| Crystal | Case | Method | Remark | Result |
|---|---|---|---|---|
| amorphous phase of In-Ga-Zn-O with 3:1:1 cation stoichiometry | Zn atom (with a share of the trapped electrons; neighbours O at 1.96, 1.97 and 2.18 Å; nearest metal Zn at 2.51 Å; 1.55 Å from the defect) at an O vacancy with one H 2.1 Å away (charge -1; as H on metal; the missing O was bonded to 1 In and 3 Zn; the metals nearest to the vacant site are Zn at 1.6 Å, Zn at 1.9 Å, In at 2.0 Å, Zn at 2.7 Å and Zn at 3.3 Å) | HSE06 ΔSCF on r²SCAN geometries | not checked against measurements; a learned potential made the glass; it may ionize in a larger cell; metals trap two of the electrons, and in HSE06 such forms are almost never as stable as charge +1; without the cell's charged background, about 0.2 eV higher per unit of positive charge | Zn 2p XPS binding energy shift vs. the mean over Zn atoms in the defect-free film -0.06 eV |
| amorphous phase of In-Ga-Zn-O with 1:2:1 cation stoichiometry | Zn atom (neighbours O at 1.94, 1.95, 1.96 and 2.06 Å; nearest metal Ga at 2.98 Å), defect-free quenched configuration #7 | HSE06 ΔSCF on r²SCAN geometries | not checked against measurements; a learned potential made the glass | Zn 2p XPS binding energy shift vs. the mean over Zn atoms in the defect-free film -0.11 eV |
| low-density amorphous InGaZnO4 (5.24 g/cm³) | Zn atom (neighbours O at 1.90, 1.97 and 1.98 Å; H at 1.72 Å; nearest metal Ga at 3.01 Å; 1.72 Å from the defect) at an O vacancy holding two H (charge 0; as two H on metals; the missing O was bonded to 1 In, 1 Ga and 1 Zn; nearest metals Ga at 1.7 Å, Zn at 2.0 Å, In at 2.6 Å, Zn at 3.0 Å and In at 3.6 Å) | HSE06 ΔSCF on r²SCAN geometries | not checked against measurements; a learned potential made the glass; includes a lasting rearrangement of the glass | Zn 2p XPS binding energy shift vs. the mean over Zn atoms in the defect-free film -0.11 eV |
| a-GaZnO (Ga:Zn = 1:5) | Zn atom (neighbours O at 1.96, 1.96, 2.00 and 2.17 Å; nearest metal Zn at 2.77 Å), defect-free quenched configuration #7 | HSE06 ΔSCF on r²SCAN geometries | not checked against measurements; a learned potential made the glass | Zn 2p XPS binding energy shift vs. the mean over Zn atoms in the defect-free film 0.04 eV |
| a-GaZnO (Ga:Zn = 1:1) | Zn atom (with a share of the trapped electrons; neighbours O at 1.85 and 2.33 Å; nearest metal Ga at 2.40 Å; 2.17 Å from the defect) at an O vacancy holding one H (charge -1; as H on metal; the missing O was bonded to 2 Ga and 1 Zn; nearest metals Ga at 1.7 Å, Ga at 2.0 Å, Zn at 2.2 Å, Ga at 3.6 Å and Ga at 3.6 Å) | LAK ΔSCF on r²SCAN geometries | not checked against measurements; a learned potential made the glass; metals trap two of the electrons; without the cell's charged background, about 0.2 eV higher per unit of positive charge | Zn 2p XPS binding energy shift vs. the mean over Zn atoms in the defect-free film 0.33 eV |
| a-InZnO (In:Zn = 1:2) | Zn atom (neighbours O at 1.95, 2.01, 2.18 and 2.44 Å; H at 1.63 Å; nearest metal Zn at 2.65 Å; 1.63 Å from the defect) at interstitial H (charge -1; as H on metal; nearest metals Zn at 1.6 Å, Zn at 1.7 Å, In at 2.8 Å, Zn at 2.8 Å and Zn at 3.3 Å) | LAK ΔSCF on r²SCAN geometries | not checked against measurements; a learned potential made the glass; usually not the lowest form at this charge; without the cell's charged background, about 0.2 eV higher per unit of positive charge | Zn 2p XPS binding energy shift vs. the mean over Zn atoms in the defect-free film 0.47 eV |
| a-GaZnO (Ga:Zn = 1:2) | Zn atom (neighbours O at 1.93, 2.18 and 2.36 Å; H at 1.53 Å; nearest metal Zn at 2.83 Å; 1.53 Å from the defect) at an O vacancy holding two H (charge 0; as two H on metals; the missing O was bonded to 1 Ga and 3 Zn; nearest metals Ga at 1.8 Å, Zn at 2.1 Å, Zn at 2.2 Å, Zn at 3.1 Å and Zn at 3.2 Å) | LAK ΔSCF on r²SCAN geometries | not checked against measurements; a learned potential made the glass; includes a lasting rearrangement of the glass | Zn 2p XPS binding energy shift vs. the mean over Zn atoms in the defect-free film 0.67 eV |
| amorphous phase of In-Ga-Zn-O with 2:1:3 cation stoichiometry | Zn atom (neighbours O at 1.99, 2.01 and 2.06 Å; H at 1.56 Å; nearest metal Zn at 3.03 Å; 1.56 Å from the defect) at an O vacancy holding two H (charge 0; as two H on metals; the missing O was bonded to 3 In and 1 Zn; nearest metals In at 2.0 Å, In at 2.1 Å, Zn at 2.5 Å, In at 2.6 Å and Zn at 3.2 Å) | LAK ΔSCF on r²SCAN geometries | not checked against measurements; a learned potential made the glass | Zn 2p XPS binding energy shift vs. the mean over Zn atoms in the defect-free film -0.20 eV |
| amorphous HfO2 on amorphous In3GaZn2O8 | Zn atom (bonded to 2 O at 1.96 to 2.06 Å and 1 Hf at 3.06 Å; 1.5 Å from the defect's centre; 1.0 Å into the amorphous In3GaZn2O8 from the interface) at an O vacancy (charge 0; 0.1 Å into the amorphous HfO2 from the interface) in a stack | HSE06 ΔSCF | atoms' shifts narrowly missed their lab check; one small model of the interface | Zn 2p core-level shift relative to the same atom in the defect-free structure -0.36 eV |
| amorphous In-Zn oxide (In:Zn = 1:1) | Zn atom (neighbours O at 1.98, 1.99 and 2.01 Å; H at 1.61 Å; nearest metal Zn at 2.92 Å; 1.61 Å from the defect) at interstitial H (charge -1; as H on metal; nearest metals Zn at 1.6 Å, In at 2.0 Å, In at 2.7 Å, Zn at 2.7 Å and Zn at 2.8 Å) | r²SCAN ΔSCF | not checked against measurements; a learned potential made the glass; usually not the lowest form at this charge; includes a lasting rearrangement of the glass; without the cell's charged background, about 0.2 eV higher per unit of positive charge | Zn 2p XPS binding energy shift vs. the mean over Zn atoms in the defect-free film 0.31 eV |
| amorphous phase of In-Ga-Zn-O with 1:1:4 cation stoichiometry | Zn atom (with a share of the trapped electrons; neighbours O at 1.97, 2.09 and 2.11 Å; nearest metal Zn at 2.42 Å; 1.53 Å from the defect) at an O vacancy with one H 4.2 Å away (charge -1; as H on metal; the missing O was bonded to 4 Zn; the metals nearest to the vacant site are Zn at 1.5 Å, Zn at 1.7 Å, In at 2.1 Å, Zn at 2.7 Å and Zn at 3.3 Å) | r²SCAN ΔSCF | not checked against measurements; a learned potential made the glass; it may ionize in a larger cell; metals trap two of the electrons, and in HSE06 such forms are almost never as stable as charge +1; without the cell's charged background, about 0.2 eV higher per unit of positive charge | Zn 2p XPS binding energy shift vs. the mean over Zn atoms in the defect-free film -0.28 eV |
| amorphous In-Zn oxide (In:Zn = 1:5) | Zn atom (neighbours O at 1.92, 1.95 and 1.98 Å; H at 1.76 Å; nearest metal Zn at 2.73 Å; 1.76 Å from the defect) at an O vacancy holding one H (charge +1; as H on metal; the missing O was bonded to 4 Zn; nearest metals Zn at 1.9 Å, Zn at 2.0 Å, Zn at 2.0 Å, Zn at 2.6 Å and In at 3.0 Å) | r²SCAN ΔSCF | not checked against measurements; a learned potential made the glass; without the cell's charged background, about 0.2 eV higher per unit of positive charge | Zn 2p XPS binding energy shift vs. the mean over Zn atoms in the defect-free film 0.36 eV |